Simulation summary

According to r2SCAN, AgMnF3 [Pm-3m] (remark: not the ground state) has a net moment of 0.0 μB per atom.
According to LDA, Mo₃ReS₄Se₄ [#156] (under 4 GPa pressure) has a net moment of 0.0 μB per atom.
At the PBEsol level, WCrCN [I-4m2] (at 6 GPa) shows a net moment of 0.4 μB per atom.
At the PBEsol level, CuCo<sub>3</sub> [P-6m2, No. 187] ([1-100]–[0001] shear strain: +2.25%) shows a net moment of 1.2 μB per atom.